## Ba₂TiSnO₆ [#25]
DFT (PBE) results
lattice constant a: 4.101 Å
lattice constant b: 8.153 Å
lattice constant c: 4.179 Å
density: 6.383 g/cm³
mean distance to the nearest neighbour: 2.153 Å

## W₂MoReS₈ [#156]
DFT (r2SCAN) results
density of states within about 0.4 eV of the Fermi level: 0.237 states/eV per atom

## In₆Te₂Se₃S [#8]
PBE+D3(BJ) results
electron effective mass: 0.08 electron masses

## ZrGeO4 [I-4m2], +4.5% biaxial strain in the (110) plane, other dimensions held
DFT-LDA results
static dielectric constant: 16.5

## TaNbCN [Pmm2]
DFT-LDA results
density of states within about 0.2 eV of the Fermi level: 0.551 states/eV per atom
mean Fermi velocity: 3.655 10⁵ m/s

## Pb₃HfZr₂O₉ [#156]
DFT (r2SCAN) results
formation energy: -2.80 eV per atom

## In₃GaO₆ [#146], -1.2% biaxial strain in the (0001) plane
PET-OMAD-S (machine-learned potential) results
energy relative to the unstrained cell: 3.314 meV/atom
mean in-plane stress, positive in tension: -3.812 GPa

## Hf₂ZrS₆, sheet, -2% biaxial strain in its plane
HSE06@PBE results
calculated smallest direct gap: 1.984 eV

## TiAl3-type TaPd₃
revTPSS results
density of states within about 0.2 eV of the Fermi level: 0.350 states/eV per atom
mean Fermi velocity: 5.402 10⁵ m/s

## 10H-ZnS [P63mc], +0.8% biaxial strain in the (10-10) plane
DFT (PBEsol) results
lattice constant c: 31.20 Å
density: 4.167 g/cm³
mean distance to the nearest neighbour: 2.323 Å
shortest distance from Zn to its first shell of neighbours: 2.323 Å
longest distance from Zn to its first shell of neighbours: 2.335 Å
strain normal to the (10-10) plane: -0.644 %
measured: unstrained ZnS (wurtzite 10H, P63mc): a = 3.824, c = 31.2 Å; unstrained ZnS (wurtzite 2H, P63mc): density = 4.09 g/cm³ (X-ray density)

## InBN2 [P-4m2]
revPBE results
formation energy: 0.04 eV per atom

## GeTiO₄ [#31], on the lattice of GeSiO4
DFT (r2SCAN) results
calculated smallest direct gap: 2.750 eV

## beta-NiZn [Pm-3m]
DFT (PBEsol) results
density of states within about 0.4 eV of the Fermi level: 0.477 states/eV per atom

## GeSb₂Te₄, sheet
HSEsol results
calculated smallest direct gap: 0.695 eV

## Cs₂SnSiO₄ [#164]
MACE-MPA-0 (machine-learned potential) results
remark: without LO-TO splitting
highest zone-center phonon: 379 cm⁻¹

## Th₃B₂C₃ [#10], -1% uniaxial strain along [001]
DFT (r2SCAN) results
density of states within about 0.2 eV of the Fermi level: 0.315 states/eV per atom
energy relative to the unstrained cell: 1.723 meV/atom
uniaxial stress, positive in tension: -3.461 GPa

## Pt₄S₃Se₅ [#156], P3m1 order with 25% unlike pairs
PET-OMat-S (machine-learned potential) results
remark: doubtful: it includes the strain energy of another functional's geometry
formation energy: -0.37 eV per atom

## WCrO6 [P4/mmm], at 3 GPa
LAK results
density of states within about 0.2 eV of the Fermi level: 0.327 states/eV per atom

## SBr [Aea2]
r2SCAN+D3(BJ) results
remark: doubtful
hole mass (harmonic mean over directions): 1.168 m_e

## Mg₃CuCl₈, sheet, -0.8% biaxial strain in its plane
DFT (PBEsol) results
density of states within about 0.2 eV of the Fermi level: 0.375 states/eV per atom
spin polarisation near the Fermi level: -98.10 %
largest spin moment on one atom: 0.496 μB

## GaBNSb [P-6m2]
revPBE results
calculated band gap: 0.00 eV

## Ga2BiBr [P-6m2]
revPBE results
calculated band gap: 0.00 eV

## Ti₂Nb₃VN₆ [#8]
DFT (PBE) results
magnetic moment: 0.03 μB per atom

## ZrNbSi₄ [#22]
DFT (PBE) results
volume: 15.6 Å³ per atom